| Crystal | Symmetry | Case | Functional | Remark | Integrated spin magnetization in the atom's Voronoi volume [electrons] |
|---|---|---|---|---|---|
| diamond cubic Si | #227 | point defect Y_Si, charge 0, spin 1/2, about C1 symmetry, nucleus: Si with 3 Si at 2.32 to 2.35 Å and 1 Y at 2.80 Å, part of the defect and with the most spin | DD-PBE0 on HSE06 geometries | sensitive to the k-mesh | 0.279 |
| 4H-SiC | - | point defect Niᵢ, 4H polytype, charge +1, spin 1/2, about Cs symmetry, nucleus: Ni with 4 C at 1.90 to 2.07 Å and 6 Si at 2.22 to 2.37 Å, part of the defect and with the most spin | r2SCAN on HSE06 geometries | - | 0.443 |